Computed values

Within r²SCAN+rVV10, a Mg atom (bonded to 3 C, and to 3 O of the surface) of intact adsorbed MgCp2 on hydroxyl-terminated α-Al2O3(0001) at a bridging OH coverage of 15.3 nm⁻² (adsorbate coverage of 0.73 per nm²) (remark: partly dissociated, with a bond stretched by over 18%) is found to have a shortest Mg–C bond of 2.34 Å, a longest Mg-C bond distance of 2.36 Å, a minimum adsorbate–substrate bond length d(Mg–O) of 2.08 Å, a longest adsorbate–surface Mg–O bond of 2.23 Å and a vertical distance above the highest heavy atom of the adsorbate-free surface of 1.6 Å.